At the LAK with a full core hole on r2SCAN geometries level, an O atom (neighbours Ga at 1.86 Å (which has 4 O), In at 2.13 Å (5 O), In at 2.21 Å (5 O); 2.43 Å from the defect) at an O vacancy (charge +2; the missing O was bonded to 3 In and 1 Ga; nearest metals In at 2.2 Å, Ga at 2.3 Å, In at 2.3 Å, In at 2.8 Å and Ga at 3.1 Å) in amorphous In-Ga oxide (In:Ga = 3:1) (1 eV broadening, energy scale calibrated to ZnO's measured peak) (remark: not checked against measurements; a learned potential made the glass) shows an O K-edge σ_abs at peak 1 of 2 of 1.11 Mb and an absolute height of the 2nd of 2 peaks in the oxygen K-edge absorption spectrum of 0.73 Mb. At the r2SCAN+rVV10//rev-vdW-DF2 level, an adlayer of atomic F on Ru/Si-terminated CsCl-type RuSi(110) (0.97 nm² cell) (remark: not checked against measurements; may be too high, as it was run without spin) shows an average formation energy per adsorbed species at 1.0 per square nanometre, relative to F2 in the gas phase of -3.65 eV, an average formation energy per adsorbed species at 4.1 per square nanometre, relative to F2 in the gas phase of -3.57 eV, an average formation energy per adsorbed species at 6.2 per square nanometre, relative to F2 in the gas phase of -3.55 eV and an average formation energy per adsorbed species at 8.2 per square nanometre, relative to F2 in the gas phase of -3.52 eV.